Computed values

An antimony-for-lead substitution in ordered PbZr₀.₅Ti₀.₅O₃ (Pmm2) (sublattice concentration 1/8) was studied in HSEsol (remark: doubtful: the moment doesn't fit the electron count, so bands are partly filled on this k-mesh), where its computed widest gap near the Fermi level equals 3.071 eV, its computed gap between filled and empty levels equals 0.000 eV, its net spin moment of the cell equals 0.750 μB and its largest spin moment on one atom equals 0.177 μB.
Within LDA, a two-dimensional (2D) nanosheet of HfO₂S₃SeZr (remark: doubtful) is found to have an electron affinity of 4.36 eV.